Calculated properties

Q: What does HSE06+D3(BJ) give for monoclinic NaTaOCl₄ (space group C2) (-0.8% isotropic strain within the (100) plane)?
A: The computed band gap E_g is 4.03 eV.

Q: What does r2SCAN0 give for BaCo2F6 (space group P-31m)?
A: The computed band gap E_g is 6.40 eV.

Task: estimate the SCAN result for trigonal LaPbSbO₆ (space group P312) (+1% isotropic strain within the (11-20) plane).
Answer: computed band gap E_g 2.50 eV

Q: What does HSEsol give for In5P4Sb (space group Cm)?
A: The computed band gap E_g is 0.81 eV.